| compound | symmetry | theory | volume [Å³/atom] |
|---|---|---|---|
| LaNi6Y2 | P6/mmm, #191 | r²SCAN | 17.7 |
| BiCdO3 | R3, #146 | r²SCAN | 14.4 |
| Ca8IrPt2 | Cm, #8 | r²SCAN | 29.6 |
| AgCl5KSc | C2/c, #15 | r²SCAN+rVV10 | 26.4 |
| In3IrSc12 | P4/mmm, #123 | r²SCAN | 22.3 |
| Ge2Ni2Sc | P4/nmm, #129 | r²SCAN | 14.8 |
| Br8SnTl6 | R-3, #148 | r²SCAN+rVV10 | 34.8 |
| Cl8Cu2NaZr | P-1, #2 | r²SCAN+U+rVV10 | 23.8 |
| MgCoSn4 | P4/mmm | r²SCAN | 23.8 |
| C10H13BrO2 | P21, #4 | r²SCAN+rVV10 | 9.0 |
| AgAmP2Zn | P3m1, #156 | r²SCAN | 19.7 |
| Ce2P4Rh3Ru | P-4m2, #115 | r²SCAN | 16.4 |